Calculated properties

LDA+U run on LaNiO2 (P4/mmm), -2.4% biaxial strain in the (001) plane, other dimensions held (remark: doubtful) finished: lowest zone-centre optic mode frequency (negative when imaginary) = 101.2 1/cm
r2SCAN run on Y2O2Te (I4/mmm), +0.8% biaxial strain in the (110) plane finished: lowest zone-centre optic mode frequency (negative when imaginary) = 58.28 1/cm